DFT results

When 33R-silicon carbide (for T = 300 K) is calculated with r2SCAN meta-GGA, the frequency below which heat is carried in 100 nm grains (50%) is 299 cm-1 and the frequency below which heat is carried in 100 nm grains (90%) is 460 cm-1.
When Cu2HgO4 in I41/a (at 600 K) is calculated with r2SCAN meta-GGA, the frequency below which heat is carried in 100 nm grains (50%) is 55 cm-1 and the frequency below which heat is carried in 100 nm grains (90%) is 316 cm-1.